With r2SCAN on r2SCAN+rVV10 geometries, we obtain for intact adsorbed pyridine on amorphous Si$_{3}$N$_{4}$ terminated with 4.3 F and 4.3 NH per nm² (0.86 nm⁻² coverage) (remark: one small patch, and a learned potential made the glass; the surface is metastable, as it has a lower form) a change in vacuum level on adsorption (after minus before) of -1.32 eV. Calculations on reacted HCl (split into Cl (on Hf) and H (on O)) on bare non-crystalline HfO$_{2}$ (0.84 nm⁻² coverage) with r2SCAN on r2SCAN+rVV10 geometries (remark: one small patch, and a learned potential made the glass; other products may be lower) yield a change in vacuum level on adsorption (after minus before) of 0.09 eV. With r2SCAN on r2SCAN+rVV10 geometries, we obtain for reacted GaMe3 (split into C2H6Ga (on O) and C2H6 (with CH3 from the slab, with no bond to the surface)) on α-cristobalite-type SiO$_{2}$(101) with a surface OCH$_{3}$ concentration of 4.9 × 10¹⁸ m⁻² (0.61 nm⁻² coverage) (remark: other products may be lower) a change in vacuum level on adsorption (after minus before) of 0.07 eV. Calculations on the adsorbed product of the step O-H* + CoCp(CO)2 → O-Co(CO)2* + CpH on hydroxylated (0001) surface of α-Al$_{2}$O$_{3}$ with a bridging OH density of 15.3 nm⁻² (0.73 nm⁻² coverage) with r2SCAN on r2SCAN+rVV10 geometries (remark: the product may have lower forms) yield a change in vacuum level on adsorption (after minus before) of 0.89 eV.